1. SrMg5Se6 in C2/m: TASK theoretical band gap 4.47 eV
2. tetragonal LaLuCu2O2Se2 in P4mm, neutral Cu antisite on the Lu site (CuLu), 32-atom supercell: r²SCAN+D3(BJ)-ATM (remark: doubtful: the moment doesn't fit the electron count, so bands are partly filled on this k-mesh) net spin moment of the cell 1.03 μB, largest spin moment on one atom 0.642 μB
3. Fe4Pd5 in I4/mmm, (110) surface, 11.3 Å film: HSE06 theoretical band gap 0.00 eV
4. MgBe2Se3 in Cc, (010) surface, 5.8 Å film: r2SCAN electron affinity 2.96 eV